Calculated properties

Crystal; Symmetry; System; Theory; S at carrier concentration 1e+18 cm⁻³ and T = 300 K [μV/K]; S at carrier concentration 1e+19 cm⁻³ and T = 300 K [μV/K]; S at carrier concentration 1e+20 cm⁻³ and T = 300 K [μV/K]; S at carrier concentration 1e+21 cm⁻³ and T = 300 K [μV/K]
BaNb₂O₁₁As₂; R3̄m; n-type carriers; r2SCAN + SOC; -520; -321; -127; -101
SmBi2O4Cl; P4/mmm; holes; HSE06; 569; 372; 186; 63
Sb₄O₅Cl₂; P2₁/c; free holes; r2SCAN + SOC; 428; 236; 86; 56
yttrium scandate (YScO₃); R3̄; free holes; HSE06 + SOC; 815; 616; 418; 222